{"compound": "CoMn3Ni4", "space_group": "P4/mmm", "system": "+1.6% uniaxial strain along [110]", "method": "DFT-LDA", "remark": "not the ground state", "net magnetic moment [μB per atom]": 0.9}
{"compound": "full-Heusler CrCo2In", "system": "using the TiCo2In cell parameters", "method": "r²SCAN", "net magnetic moment [μB per atom]": 1.1, "lab value": "unstrained CrCo2In (L2_1, Fm-3m): saturation moment per atom 0.295 μB (5 K)"}
{"compound": "Mn2Ge", "space_group": "P63/mmc", "system": "+0.5% biaxial strain in the (0001) plane", "method": "WC", "net magnetic moment [μB per atom]": 1.8}
{"compound": "VReS3Te", "space_group": "P3m1, No. 156", "system": "using the MoReS3Te cell parameters", "method": "HSE06+D3(BJ)", "net magnetic moment [μB per atom]": 0.1}
{"compound": "GeV2C2Sn", "space_group": "P3m1, No. 156", "method": "r²SCAN", "net magnetic moment [μB per atom]": 0.6}
{"compound": "MgTi2Cu3", "space_group": "P4/mmm", "method": "DFT-LDA", "net magnetic moment [μB per atom]": 0.2}
{"compound": "EuMg2Ag", "space_group": "Cmcm", "method": "PBEsol+SOC", "net magnetic moment [μB per atom]": 1.8}
{"compound": "Zr3MoS4Se2Te2", "space_group": "P1, No. 1", "method": "PBEsol+SOC", "net magnetic moment [μB per atom]": 0.1}